Calculated properties

MoTi4GeSi2 (Imm2, orthorhombic), (001)-plane biaxial strain: +2.4%, cell clamped out of plane
functional: r2SCAN meta-GGA
mean distance to the closest neighbouring atom: 2.679 Å
shortest Si–neighbor distance in the first coordination shell: 2.674 Å
maximum distance from Si to its first-shell neighbors: 2.950 Å

Sn4CGe3 (P3m1, trigonal), shear strain of +5.4% between the [0001] and [1-100] directions
functional: r2SCAN meta-GGA
mean distance to the closest neighbouring atom: 2.447 Å
shortest Ge–neighbor distance in the first coordination shell: 2.493 Å
maximum distance from Ge to its first-shell neighbors: 2.670 Å